Calculated properties

gaseous Ru(NH2)3, name: triamidoruthenium by G0W0@ωB97X-D3(BJ)//ωB97X-D3(BJ) (remark: not checked against measurements) → ionization energy of occupied level 1, counted from the highest, degenerate levels grouped 8.0 eV, ionization energy of occupied level 2, counted from the highest, degenerate levels grouped 8.2 eV, ionization energy of occupied level 3, counted from the highest, degenerate levels grouped 8.4 eV, ionization energy of occupied level 4, counted from the highest, degenerate levels grouped 8.6 eV, ionization energy of occupied level 5, counted from the highest, degenerate levels grouped 9.9 eV, ionization energy of occupied level 6, counted from the highest, degenerate levels grouped 13.5 eV
HZO (HfZrO<sub>4</sub>) (space group Pc), Al on the Hf site (AlHf), total magnetization (μB): 1 for q = 0, 0 for q = -1 by r2SCAN (remark: the same atoms are lower as another defect; such energies were too low in their lab check) → E<sub>em</sub>^vert (e⁻ capture, initial q = 0) 2.78 eV
one HCl molecule on free-standing monolayer h-BN with a ten-atom hole (two fused rings) whose 8 rim atoms each carry one H, the relaxed defect's two sides differ, and one is called the upper, in its physisorption well on the upper side on the way in by HSE06-D3(BJ) on r2SCAN+rVV10 geometries → calculated HOMO–LUMO gap at the Γ point in a periodic sheet of 94 atoms 5.67 eV
Si<sub>2</sub>N<sub>2</sub>O (amorphous, surface groups per nm²: 1.7 NH<sub>2</sub>, 3.4 OH, 3.4 NH), etch step (*NH)2(*O)Si(OH) + HF(g) + HF(g) → (*NH)(*O)SiF(OH) + *NH2 + HF(g) (HF breaking the Si-N back bond, with a second HF as the proton's relay), site: Si, initial bonds: O 1.62 Å, O 1.66 Å, N 1.70 Å, N 1.73 Å, bond broken: 1.73 Å, cell area: 1.18 nm² by HSE06-D3(BJ)//r2SCAN+rVV10 (remark: not checked against measurements; its edge-sharing tetrahedra may be unusually reactive; one patch of a glass that a learned potential made; one site of one small amorphous model; the surface is metastable, as it has a lower form) → E(separated products) − E(separated reactants) -1.09 eV, energy of the adsorbed products relative to the separated reactants -1.59 eV, E<sub>des</sub> of the gaseous product 0.50 eV
C on Si's site near the interface of SiO2 on 4H-SiC(1-100), 1.3 Å into the 4H-SiC from interface 2, at a site bonded to 3 C + 1 O, Fermi level at the VBM of 4H-SiC, against graphite and Si by HISS (remark: one site in one model; not checked against measurements) → E<sub>f</sub> (q = +1) 4.93 eV, E<sub>f</sub> (q = 0) 5.00 eV, E<sub>f</sub> (q = -1) 9.37 eV, E<sub>f</sub> (q = -2) 13.43 eV
corundum (alumina), Re on the Al site (ReAl), charge +1, spin 3/2, about C3 symmetry, nucleus: Re with 6 O at 1.98 to 2.02 Å, part of the defect and with the most spin by DD-PBE0 on HSE06 geometries (remark: transition-metal guests' couplings missed their lab check; the orbital term is left out, and may be large) → anisotropic ¹⁸⁷Re hyperfine constant b (A∥ = a + 2b) 4.15 MHz
a shorted capacitor of polar (Pca21) Hf0.5Zr0.5O2 (001) on Ti-ended TiN(111) and under Ir(111), 8 cation planes thick, ordered alloy, rock-salt TiN and fcc Ir strained to fit the film, abrupt single-domain model, polarization counted from cubic fluorite by RPBE on r2SCAN+rVV10 geometries (remark: not checked against measurements; the top electrode is strained by up to 6.9%; such voltages were far off in lab checks, mostly with the wrong sign) → built-in voltage V<sub>bi</sub> (top minus bottom electron barrier, D = 0) 1.52 V
(0001)-oriented β-Si<sub>3</sub>N<sub>4</sub> with 6.0 NH<sub>2</sub> and 6.0 NH surface species per nm², band of the antisymmetric N-H stretch of weakly hydrogen-bonded NH2 bonded to Si (one mode per cell) at the reacting site after the step N-H* + Hf(NMe2)4 → N-Hf(NMe2)3* + HNMe2, lateral cell size 1.5 nm² by r2SCAN+rVV10 (remark: the product may have lower forms) → average bond length for the stretching mode 1.011 Å, interatomic force constant along the bond axis, from the Cartesian Hessian 41.9 eV/Å², d(H···N) 2.34 Å
α-cristobalite SiO2(101) with 4.9 OCH3 per nm², C atom (in CH3; bonded to 3 H, and to C of the surface) of reacted InMe3 (split into C2H6In (on O) and C2H6 (with CH3 from the slab, with no bond to the surface)), coverage 0.61 per nm² by PBEsol ΔSCF on r2SCAN+rVV10 geometries (remark: not checked against measurements; other products may be lower) → C 1s core-level shift relative to C bonded to 3 H and In in gas-phase InMe3 0.18 eV
a-InGaO (In:Ga = 2:1), O atom (bonded to 3 Ga at 1.89 to 2.01 Å), defect-free quenched configuration #8 by HSE06 on r2SCAN geometries (remark: such values missed their lab check; a learned potential made the glass) → nuclear quadrupole coupling constant C_Q of ¹⁷O 5.54 MHz
gas-phase protolysis Rh(EtCp)(cod) + HCOOH → Rh(HCOO)(cod) + EtCpH, EtCpH: 1-ethylcyclopentadiene, cod: 1,5-cyclooctadiene by ωB97X-D3(BJ) → ΔS<sub>rxn</sub> at 298 K and 1 bar 21.4 J/(mol K), ΔZPVE from reactants to products -3.2 kJ mol⁻¹
clean InP(110) surface, C atom (in C2H6In; bonded to 3 H and In; C-In 2.16 Å) of the adsorbed product of the step InMe3 → InMe2* + Me*, at a coverage of 0.68/nm² by r2SCAN+rVV10 (remark: the product may have lower forms) → bond length d(C-H) 1.09 Å, height above the topmost non-hydrogen atom of the adsorbate-free surface 3.2 Å
a-GaZnO (Ga:Zn = 2:1), O atom (bonded to 2 Ga and 1 Zn; 2.59 Å from the defect) at interstitial H (charge -1; as a hydroxyl; nearest metals Ga at 2.2 Å, Ga at 2.2 Å, Zn at 2.4 Å, Ga at 2.9 Å and Ga at 3.1 Å) by LAK on r2SCAN geometries (remark: such values missed their lab check; a learned potential made the glass; metals trap two of the electrons) → nuclear quadrupole coupling constant C_Q of ¹⁷O 4.66 MHz
Ti-O bond breaking by aqueous HF/H<sub>3</sub>O⁺ etchant in the Ti(OH)<sub>3</sub>-OSi(OH)<sub>3</sub> cluster model of Ti silicate, extra explicit H2O: 3, etchant: 1 mol/L, preassociated, pathway: metal binds incoming ligand first by r2SCAN-D4/SMD//B3LYP-D4 (remark: this method missed its lab check; the metal has fewer neighbors than in many solids, so may react far more easily than its film; the metal may hold too few waters; ωB97M-V's barriers on metals are below measured ones; forms with a further bridge, which can be much lower, were left out) → Gibbs energy of activation at 25 °C taken as the largest increase from the reactants or any preceding minimum 44.4 kJ mol⁻¹, common logarithm of the transition-state theory (TST) rate per bond per second with 1 molar pre-associated etchant at 25 °C 5.0
Mg at the coincidence interface of Rh(111) with O-terminated α-quartz SiO2(0001), one solute atom per 0.81 nm², matched at 13:4 surface cells, rotated by 13.9°, SiO2 strained by -1.5% and -1.5% by PBEsol (remark: the same calculation in r2SCAN missed its lab check; an idealized interface, with no sites tried inside the SiO2; a lower, rearranged form isn't counted; the fracture surfaces are metastable; the bare oxygen-rich face may have a lower form) → Rice-Wang ΔW<sub>sep</sub> per solute, solute retained on the cleaved Rh surface (< 0 embrittling) 1.56 eV
4H-silicon carbide, interstitial C complexed with a Si antisite on the C site (C<sub>i</sub>–Si<sub>C</sub>), 4H polytype, quasi-cubic carbon site, +1 charge state, spin-1/2, approximately Cs symmetry by DD-PBE0 on HSE06 geometries (remark: this charge is never the stable one) → N↑ − N↓ summed over all C atoms 0.74 electrons, N↑ − N↓ summed over all Si atoms 0.26 electrons
niobium disilicide (NbSi<sub>2</sub>) (space group P6<sub>2</sub>22), B hopping between interstitial positions by PBEsol on rescaled r2SCAN geometries (remark: not checked against measurements) → activation barrier for 3D migration neglecting zero-point vibrational energy 2.42 eV, activation energy for three-dimensional migration including r2SCAN zero-point energy 2.40 eV
regular Si-Si bond adjacent to the SiO<sub>2</sub>-on-relaxed-Si<sub>0.25</sub>Ge<sub>0.75</sub>(001) interface, 1.3 Å into the Si0.25Ge0.75 from interface 2, at a site bonded to 1 Ge + 2 O + 1 Si by HISS (remark: one site in one model; shallow levels aren't counted) → q (E<sub>VBM</sub> ≤ E<sub>F</sub> ≤ E<sub>CBM</sub>, Si<sub>0.25</sub>Ge<sub>0.75</sub>) 0.00 e
gaseous Pd(C11H21N2)(allyl) (C11H21N2 has SMILES CC(=CC(C)=NC(C)C)[N-]C(C)C), derived from the crystal (space group P21/c, 4 formula units per primitive cell) by rev-vdW-DF2 → total dipole moment μ<sub>tot</sub> 0.69 D, average Pd–N bond length 2.087 Å, average Pd–C bond length 2.159 Å
Si (space group Fd-3m), interstitial Cl at the 90° Shockley partial, Burgers vector 1/6⟨112⟩, line along ⟨110⟩, glide plane (111), core structure: glide set, with the single-period reconstruction, one defect per 15.4 Å of line by dielectric-dependent r2SCAN hybrid on r2SCAN geometries (remark: the same calculation in r2SCAN missed its lab check; the clean core has a lower form, which was corrected for) → defect–dislocation interaction energy at defect charge q = +1, with attraction counted as positive 1.59 eV
Au monomer at an A step (square microfacet) on Ag(111) by transition-state theory on PBEsol with r2SCAN+rVV10's prefactor (remark: the same calculation in r2SCAN+rVV10 missed its lab check on barriers) → Γ<sub>hop</sub> per path for step descent at 25 °C 39000 s⁻¹, Γ<sub>hop</sub> per path for step descent at 100 °C 1.2e+06 s⁻¹, Γ<sub>hop</sub> per path for step descent at 250 °C 6.5e+07 s⁻¹, Γ<sub>hop</sub> per path for step descent at 400 °C 5.8e+08 s⁻¹
clean TiN(100) surface, C atom (in C6H14N; bonded to H, N and 2 C; one of 2 alike) of the adsorbed product of the step SiH3* → SiH2* + H* (earlier: SiH3(NiPr2) dissociates at its bond to NiPr2), at a coverage of 0.86/nm² by r2SCAN ΔSCF on r2SCAN+rVV10 geometries (remark: its lab check passed, but had no case like this; the product may have lower forms; the hole is probably overscreened in this small cell) → C 1s binding energy (referenced to the Fermi level, calibrated to one measured line) 286.29 eV
cubic yttrium oxide (space group Ia-3), interstitial H atom complexed with Zr on the Y site (H<sub>i</sub>–Zr<sub>Y</sub>), charge -1, spin 1/2, on the Y site with 6 O at a mean 2.28 Å, about C1 symmetry, nucleus: Zr with 6 O at 2.15 to 2.26 Å, part of the defect and with the most spin by PBEsol on HSE06 geometries → local spin population from Voronoi analysis 0.361 electrons
SrTiO<sub>3</sub> in the cubic Pm-3m structure with 3.7% of the Ti atoms replaced by W (6.2×10²⁰ cm⁻³), periodic dopants in charge state q = 0, undoped lattice parameters from r2SCAN, w/o SOC by TASK on r2SCAN geometries (remark: not checked against measurements) → height of the Fermi level above the conduction band bottom in the undoped crystal with the same free-electron density and a uniform neutralising background 0.153 eV